DFT results

Q: What does optB88-vdW//r2SCAN+rVV10 give for the reaction Hf(NMe2)4 → C8H23HfN4* + H* (by C-H scission; Hf(NMe2)4 = tetrakis(dimethylamido)hafnium) at a full inhibitor layer of aniline (bound by aniline → C6H6N* + ½ H2; 2.7 per nm²) on clean W(110) surface (lateral cell area: 1.48 nm²) (remark: not checked against measurements; an unconfirmed saddle; the inhibitors move aside, over an unknown barrier)?
A: The transition-state energy (relative to the separated reactants) is 0.13 eV, the activation barrier (from the adsorbed state) is 1.25 eV and the shift of the transition-state energy by the inhibitor (inhibited less uninhibited surface, each at its best site) is 3.06 eV.

Task: estimate the rev-vdW-DF2//r2SCAN+rVV10 result for the reaction Ru(tmm)(CO)3 → Ru(tmm)(CO)2* + CO (Ru(tmm)(CO)3 = tricarbonyl(trimethylenemethane)ruthenium) at a full inhibitor layer of aniline (bound by aniline → aniline*; 3.3 per nm²) on HfO₂ (amorphous, 6.7 surface F per nm²) (lateral cell area: 1.19 nm²) (remark: not checked against measurements; from a constrained structure, not a true saddle; one patch of a glass that a learned potential made; the slab has a lower form).
Answer: transition-state energy (relative to the separated reactants) 2.13 eV, activation barrier (from the adsorbed state) 2.64 eV and shift of the transition-state energy by the inhibitor (inhibited less uninhibited surface, each at its best site) 1.23 eV

Q: What does rev-vdW-DF2//r2SCAN+rVV10 give for the reaction [C8H18O3P]* + HfCl4 → Cl* + [C8H18O3P]HfCl3* at a full inhibitor layer of octylphosphonic acid (bound by OctPO3H2 → PC8H18O3* + ½ H2; 5.7 per nm²) on clean Ru(0001) surface (lateral cell area: 1.57 nm²) (remark: not checked against measurements; a lower path may exist; the top may be a constrained point on the way into the layer)?
A: The transition-state energy (relative to the separated reactants) is 3.63 eV.

Task: estimate the r2SCAN+rVV10 result for the reaction ZnEt2 → ZnEt* + Et* (ZnEt2 = diethylzinc) at a full inhibitor layer of butanethiol (bound by BuSH → C4H9S* + ½ H2; 5.6 per nm²), less one molecule per cell, on bare TiN(100) slab (lateral cell area: 1.78 nm²) (remark: not checked against measurements; other bonds change too; the inhibitors move aside, over an unknown barrier; the reference layer relaxed to a lower form; the top may be a constrained point on the way into the layer).
Answer: transition-state energy (relative to the separated reactants) 0.45 eV and shift of the transition-state energy by the inhibitor (inhibited less uninhibited surface, each at its best site) 0.37 eV

Task: estimate the optB88-vdW//r2SCAN+rVV10 result for the reaction [C5H4N]* + HfCp2Me2 → Me* + [C5H4N]Hf(C5H5)2Me* (HfCp2Me2 = bis(cyclopentadienyl)dimethylhafnium) at a full inhibitor layer of pyridine (bound by pyridine → C5H4N* + ½ H2; 4.7 per nm²), less one molecule per cell, on clean Cu(111) surface (lateral cell area: 1.48 nm²) (remark: not checked against measurements; an unconfirmed saddle).
Answer: transition-state energy (relative to the separated reactants) 1.64 eV and activation barrier (from the adsorbed state) 2.53 eV